Calculated properties

reaction Rh(EtCp)(chd)* → Rh(EtCp)* + chd* on Rh(111), chd: 1,3-cyclohexadiene; r2SCAN+rVV10//rev-vdW-DF2 (remark: this method puts whole depositions too far uphill; the slab's lower magnetic state isn't used); reaction energy with each species adsorbed separately -2.28 eV
decomposition of surface-bound CH$_3$C(CH$_2$)O to surface-bound CH$_3$C(CH)O and hydrogen adatom on Mo(110); optB88-vdW//rev-vdW-DF2 (remark: not checked against measurements); reaction energy with each species adsorbed separately -0.38 eV
Ru (0001), bare, reaction HfCl4 → HfCl3* + Cl* at a full inhibitor layer of pivalic acid (bound by tBuCOOH → C5H9O2* + ½ H2; 3.8 per nm²), 1.57 nm² supercell; rev-vdW-DF2//r2SCAN+rVV10 (remark: not checked against measurements); reaction energy from the separated reactants to the adsorbed products -1.32 eV
SiO$_2$ in non-crystalline form, reaction Si-O + HCl → Si-Cl + H-O of one molecule with one Si-O bond, one representative site, d(Si–O) = 1.62 Å, ∠Si–O–Si = 140°, attacked Si bound to 4 O, leaving O to 2 Si; PBE0-D3(BJ) on r2SCAN+rVV10 geometries (remark: the same calculation in r2SCAN+rVV10 missed its lab check on reaction energies; a learned potential made the glass; the attacked bond doesn't fully break); reaction energy relative to the gas-phase molecule and the pristine glass (negative = exothermic) 1.18 eV
SiHI$_3$* → SiHI$_2$* + I* on the Si-terminated NiSi$_2$(111) surface; r2SCAN+rVV10//rev-vdW-DF2 (remark: not checked against measurements); reaction energy with each species adsorbed separately -1.31 eV
reaction Ti(N(CH3)2)(NH2)* → Ti(N(CH3)2)* + NH2* on N/Ti-terminated TiN(100); rev-vdW-DF2 (remark: this method puts whole depositions too far uphill); reaction energy with each species adsorbed separately 1.95 eV
the reaction SiClF* → SiCl* + F* on Si-terminated hexagonal MoSi2(10-11); r2SCAN+rVV10//rev-vdW-DF2 (remark: not checked against measurements); reaction energy with each species adsorbed separately -0.07 eV
surface reaction Ti(C$_6$H$_6$)$_2$_ads → Ti(C$_6$H$_6$)_ads + C$_6$H$_6$_ads on C54 TiSi$_2$(111), Si termination; r2SCAN+rVV10//rev-vdW-DF2 (remark: this method puts whole depositions too far uphill); reaction energy with each species adsorbed separately -1.47 eV
F-terminated Si(110) (one F per surface Si atom), etch step (*Si)SiF3 + *Si-F → *Si-*Si + SiF4(g) (SiF4 leaving, with a neighbour's F; once the site has reacted with 2 F2), 1.25 nm² surface cell; HSE06-D3(BJ)//r2SCAN+rVV10 with a ωB97M-V cluster correction (remark: not checked against measurements; may include the relief of strain in an etched pit); reaction energy (to the adsorbed products, before desorption) -1.05 eV
amorphous SiO_x (x = 1.75) in a supercell of composition Si$_{40}$O$_{70}$, reaction Si-O + NH3 → Si-NH2 + H-O of one molecule with one Si-O bond, scissile bond of 1.63 Å chosen to give a low-energy product, attacked Si center 4-fold coordinated by O, departing O 2-fold by Si with a bond angle of 139°; r2SCAN+rVV10 (remark: this method missed its lab check on reaction energies; the glass is a bond-switching model); reaction energy relative to the gas-phase molecule and the pristine glass (negative = exothermic) -0.24 eV
reaction Cu(hfac)(vtms)* + O* → Cu(CF3C(O)CC(CF3)O)(vtms)* + OH* on Cu(111), hfac: hexafluoroacetylacetonate, vtms: vinyltrimethylsilane, SiC5H12; optB88-vdW//rev-vdW-DF2 (remark: this method puts whole depositions too far uphill); reaction energy with each species adsorbed separately 0.02 eV
the reaction SiBrI* → SiI* + Br* on Si-terminated NbSi2(10-12); r2SCAN+rVV10//rev-vdW-DF2 (remark: not checked against measurements; a pose with a barely broken bond is lower); reaction energy with each species adsorbed separately -1.03 eV